Computed values

When the Ag_Mn defect in TiMnSc2O6 (space group R3, No. 146) (sublattice concentration 1/4) is calculated with PBEsol+DMFT, the largest paramagnetic-state d-shell local moment at long times is 4.754 μB and the largest instantaneous d-shell magnetic moment is 4.780 μB.